DFT results

r2SCAN+rVV10 run on CHCl3 (Pnma, no. 62) finished: enthalpy of formation = -0.35 eV atom⁻¹
r2SCAN+rVV10 run on Pd3V2S8 (P-3m1) finished: average Bader volume per Pd atom = 16.8 Å3, average Bader volume per V atom = 9.4 Å3, average Bader volume per S atom = 26.8 Å3
r²SCAN run on CaAu2Zn2 (P4/nmm, no. 129) finished: number of 5d electrons per gold atom in filled states = 9.8, occupied Au 5d band center relative to the Fermi level = -4.92 eV, number of 3d electrons per zinc atom in filled states = 10, occupied Zn 3d band center relative to the Fermi level = -7.56 eV
r²SCAN run on ZrMnGe (P4/nmm) finished: D(E_F) = 0.43 per eV per atom
r2SCAN shifted to the HSE06 gap run on CsNa3Hg4F12 (Im-3) finished: long-wavelength refractive index = 1.62, optical dielectric constant = 2.63, refractive index at 589 nm = 1.65, Abbe number = 32, optical absorption edge at 1 μm⁻¹ (direct transitions only) = 4.81 eV, calculated absorption onset energy minus bandgap = 1.88 eV
r²SCAN run on La2Mg3Co2Al (Cm) finished: interband imaginary permittivity ε″ at 0.5 eV = 58, interband imaginary permittivity ε″ at 0.75 eV = 30, interband imaginary permittivity ε″ at 1 eV = 26, interband imaginary permittivity ε″ at 1.25 eV = 22, interband imaginary permittivity ε″ at 1.5 eV = 20, interband imaginary permittivity ε″ at 2 eV = 19
r²SCAN run on LaSc2Ir9 (R-3m, no. 166) finished: number of 5d electrons per iridium atom in filled states = 7.9, occupied Ir 5d band center relative to the Fermi level = -3.23 eV
r²SCAN run on Ca2LaZn4Si4 (Immm) finished: unsigned quadrupole coupling constant (QCC) of La = 14.0 MHz, max. NQR freq. (La) = 2.79 MHz